Computed values

Calculations on an N atom (in C4H12N2Si; bonded to 2 C and Si, and to Rh of the surface) of reacted SiH2(NMe2)2 (split into C4H12N2Si (on Rh) and 2 × H (on Rh)) on adsorbate-free Rh(111) (surface coverage 1.01 nm⁻²) with r2SCAN on r2SCAN+rVV10 geometries (remark: other products may be lower) yield a Bader effective charge of nitrogen in the ground state of -1.41 e, a net Bader charge of the core-ionized nitrogen atom, core-hole charge included of -1.29 e and an extra electrons in the adsorbate's Bader volumes with the core hole relative to the ground state (overestimate of charge transfer) of 0.72.

With HSE06 (relaxed in HSE06), we obtain for amorphous InGaZnO$_{4}$ (quenching rate = 3 K/ps) containing one interstitial N$_{2}$ molecule (void-adjacent site where it sits as molecular N$_{2}$ in charge state 0, neither N bonded to a metal, E$_{F}$ at the CBM, relative to N$_{2}$ gas) (remark: a learned potential made the glass; not checked against measurements; without dispersion; one site in one model; includes a lasting rearrangement of the glass) a formation energy at charge 0 of 1.28 eV.

Calculations on an O atom (bonded to 2 Ga and 1 Zn; 2.99 Å from the defect) at interstitial H (charge -1; as a hydroxyl; nearest metals Ga at 2.5 Å, Ga at 2.5 Å, Zn at 2.5 Å, Zn at 2.6 Å and Zn at 2.8 Å) in amorphous Ga-Zn oxide (Ga:Zn = 1:1) with r2SCAN (remark: not checked against measurements; a learned potential made the glass; metals trap two of the electrons, and in HSE06 such forms are almost never as stable as charge +1; without the cell's charged background, about 0.2 eV higher per unit of positive charge; with the core hole its sign may differ) yield an O 1s XPS binding energy shift (initial-state approximation) referenced to the mean of all O sites in the defect-free film of 0.16 eV and an initial-state chemical shift of the O 1s XPS binding energy from the same atom's defect-free value of -0.23 eV.

Calculations on the decomposition of adsorbed Al(acac)I into adsorbed AlI and adsorbed acetylacetonate on IrAl(110) with Al/Ir termination (acac: acetylacetonate) with harmonic transition-state theory on optB88-vdW//rev-vdW-DF2 (remark: the same calculation in rev-vdW-DF2 missed its lab check on barriers; DFT didn't follow the whole path) yield a lg(k$_{fwd}$/s⁻¹) at 200 °C of -1.9, a lg(k$_{fwd}$/s⁻¹) at 300 °C of 0.7, a lg(k$_{fwd}$/s⁻¹) at 400 °C of 2.6 and a log10 of the reverse reaction rate per site in s⁻¹ at unit coverages and 300 °C of 9.0.